Calculated properties

According to GGA-PBEsol, K2MgHfO4 (C2/m, No. 12) (uniaxial strain ∥ [001]: -2%) has a m_e* of 0.73 m_e.
At the PBE+D3 level, ZnSiO3 (Cm, No. 8) (uniaxial strain ∥ [001]: -1%) shows a m_e* of 0.32 m_e.
As measured, TiO2 (anatase, I41/amd) has an electron mass of 1 m_e (smallest effective mass, slightly oxygen-deficient). According to PBEsol+U, TiO2 (P42/nmc) has a m_e* of 0.85 m_e.
According to r²SCAN, HfZrGe2O8 (I-4, No. 82) has a m_e* of 0.87 m_e.